PuBi2K3S6 [C2/m, no. 12] was studied in r2SCAN+rVV10, where its energy above hull (E_hull) equals 0.0 meV per atom, its cohesive energy of the solid equals 3.80 eV per atom, its theoretical density equals 5.01 g cm⁻³ and its formation enthalpy with spin-orbit coupling equals -1.229 eV per atom.